Calculated properties

SevenNet-0 (machine-learned potential) run on Ba2CaRuSe6 (I4/m), -2.4% biaxial strain in the (001) plane finished: cell volume per atom = 27.4 Å³ per atom
DFT (PBEsol) run on Ni2Pd2In5Bi (P3m1) finished: DOS within ~0.2 eV of EF = 0.404 states/eV per atom
r2SCAN+D3(BJ) run on VPt2S2Se4 (P3m1), (0001)-layered antiferromagnetic order finished: DOS within ~0.4 eV of EF = 0.325 states/eV per atom, maximum site-projected spin moment = 1.549 μB, energy relative to the ferromagnetically initialized configuration = -0.01 meV per V atom
DFT-LDA run on Zr3Pt2Si4 (C2/m), -0.75% biaxial strain in the (010) plane finished: calculated band gap Eg = 0.00 eV